Calculated properties

| formula | symmetry | theory | B_RPA [GPa] |
|---|---|---|---|
| Al2GeO5 | Pnnm | the RPA on the bulk modulus (on r2SCAN's orbitals) | 147.7 |